Simulation summary

Within r²SCAN ΔSCF on r²SCAN+rVV10 geometries, a Te atom (bonded to 2 C) of gaseous bis(tert-butyl)tellurium (Te(tBu)2) (gas phase, single molecule) (remark: its lab check passed, but lacked some of these elements) is found to have a core-level Te 3d5/2 binding-energy shift (relative to Te bonded to 2 C in gaseous TeEt2) of -0.59 eV, an initial-state part of the Te 3d5/2 shift (relative to Te bonded to 2 C in gaseous TeEt2) of -0.22 eV and a final-state (screening) part of the Te 3d5/2 shift (relative to Te bonded to 2 C in gaseous TeEt2) of -0.37 eV.